| Crystal | Case | Theory | Remark | Monolayer thickness (from the uncoated surface's top atom to the molecules', not counting H) [Å] |
|---|---|---|---|---|
| bare Au(111) | ordered monolayer of the sulfonic acid C4H10O3S (R-SO3H → RSO3* + ½ H2, R = butyl), 3.92 molecules per nm², 2 per cell | rev-vdW-DF2 | this kind of calculation missed its lab check; without the herringbone reconstruction | 6.8 |